Computed values

We ran optB88-vdW//rev-vdW-DF2 on the reaction Ru(EtCp)2* + O* → Ru(cyclo[C(CH2CH3)CCHCHCH])(EtCp)* + OH* on Ru(10-15) precovered with 5.9 O per nm² (supercell area of 1.69 nm²) (remark: the same calculation in rev-vdW-DF2 missed its lab check on clean surfaces' barriers; the search may have missed a lower arrangement of the layer; the clean surface's cell may differ in width) and found that its ΔΔE_TS (covered − clean, each vs. gas phase) is 1.72 eV.

We ran r²SCAN+rVV10//rev-vdW-DF2 on bond cleavage in adsorbed AlH<sub>3</sub>(N(CH<sub>3</sub>)<sub>3</sub>) yielding the adsorbates AlH<sub>3</sub> and N(CH<sub>3</sub>)<sub>3</sub> on aluminum-terminated Ni<sub>2</sub>Al<sub>3</sub>(10-11) (remark: the same calculation in rev-vdW-DF2 missed its lab check; the barrier may be too low, as DFT didn't follow the whole path) and found that its reaction barrier measured from the adsorbed reactant is 1.18 eV and its transition-state energy relative to the gas-phase reactant is -1.23 eV.

We ran harmonic transition-state theory on r²SCAN+rVV10//rev-vdW-DF2 on the reaction HfCp2Cl* → HfCp2* + Cl* on Si-terminated HfSi(210) (axes b < c < a) (remark: the same calculation in rev-vdW-DF2 missed its lab check on barriers) and found that its log10 of the forward rate coefficient in s⁻¹ at 200 °C is 4.6, its log10 of the forward rate coefficient in s⁻¹ at 300 °C is 6.2, its log10 of the forward rate coefficient in s⁻¹ at 400 °C is 7.3 and its log10 of the site-normalized backward rate constant in s⁻¹ at unit coverages, 300 °C is 13.1.

When Cl on O's site next to Mg on Ga's site in beta-Ga2O3 (C2/m) (charge 0, on the Ga site with 6 O at 1.94 to 2.07 Å and the O site with 3 Ga at 1.84 to 1.94 Å, atom: Mg with 5 O at 1.96 to 2.14 Å and 1 Cl at 2.40 Å, part of the defect) is calculated with PBEsol ΔSCF on r²SCAN geometries (remark: such values missed their lab check, which had only other elements; the frozen core may make Mg's shifts 10 to 20% too large), the ΔE<sub>B</sub>(Mg 2p) relative to Mg_Ga (q = -1) is 0.63 eV.

We ran RPBE ΔSCF on r²SCAN+rVV10 geometries on an O atom (bonded to Ru) of intact adsorbed RuO4 on Pt(111) (clean surface) (coverage 0.94 × 10¹⁴ cm⁻²) (remark: its lab check passed, but had no case like this; a charge-transfer final state, so the main line may lie higher) and found that its O 1s core-level binding energy (CLBE, Fermi-level reference, aligned to one measured peak) is 529.20 eV.

We ran ωB97X-D3(BJ) on the vapor-phase conversion of RhCl₃ into RhHCl₃F via HF oxidative addition (remark: a species has a lower, rearranged form) and found that its q(Rh) (Hirshfeld, product) is 0.49 e.

We ran LDA on ZrO<sub>2</sub>:Ga (Pca2₁, 12.5% cation-site substitution, 3.12% of O sites vacant for charge balance) (coherent with the (001) plane of the polar phase at -2% biaxial strain, in its own most stable orientation, one SQS supercell (Zr<sub>28</sub>Ga<sub>4</sub>O<sub>62</sub>)) (remark: not checked against measurements) and found that its pseudocubic lattice parameter, shortest axis is 4.902 Å, its intermediate-length cell edge in the pseudocubic setting is 5.087 Å and its length of the longest pseudocubic cell edge is 5.228 Å.

We ran optB88-vdW//rev-vdW-DF2 on the reaction Ti(CH3NCH2)(N(CH3)2)3* → Ti(N(CH3)2)3* + CH3NCH2* on Si/Ti-terminated Ti5Si3(0001) (remark: the same calculation in rev-vdW-DF2 missed its lab check; the program warned about an electronic state; no saddle, as the path falls straight to the products) and found that its barrier along the proposed path, relative to the adsorbed reactant is 0.10 eV.

We ran rev-vdW-DF2 on Hf(HCl)Cp(NH)Cl adsorbed on Hf/N-terminated HfN(100) (remark: some starts fell apart, so it may be short-lived) and found that its longest C–C bond in the adsorbed species is 1.57 Å, its length of the longest Hf-Cl bond within the adsorbed species is 3.01 Å, its adsorbate Cl–H bond length is 1.31 Å and its adsorbate Hf–N bond length is 1.99 Å.

We ran HSE06 on the In–Co complex (In<sub>Si</sub>–Co<sub>i</sub>) in diamond cubic silicon (charge 0, spin 1, about C3v symmetry, nucleus: Co with 9 Si at 2.46 to 2.80 Å and 1 In at 2.57 Å, part of the defect and with the most spin) (remark: not checked against measurements) and found that its cobalt-59 electric quadrupole coupling constant eQV_zz/h is 9.93 MHz and its EFG asymmetry parameter η is 0.00.

When intact adsorbed HfBr4 on β-Si<sub>3</sub>N<sub>4</sub>(0001) with 6.0 F and 6.0 NH per nm² (coverage 0.67 × 10¹⁴ cm⁻²) is calculated with r²SCAN on r²SCAN+rVV10 geometries, the adsorbate-induced vacuum level shift relative to the adsorbate-free surface is 0.39 eV.

When Zn on Y's site in cubic Y2O3 (Ia-3) (charge 0, spin 1/2, on the Y site with 6 O at a mean 2.28 Å, about C1 symmetry, nucleus: O with 4 Y at 2.26 to 2.37 Å, 2.79 Å from the atom with the most spin) is calculated with DD-PBE0 on HSE06 geometries (remark: a lower, rearranged state exists), the ¹⁷O isotropic hyperfine coupling constant is -13.2 MHz, the electron–nuclear dipolar coupling constant T for ¹⁷O (A∥ = A<sub>iso</sub> + 2T) is -11.2 MHz and the Voronoi atomic spin population ρ is 0.063 electrons.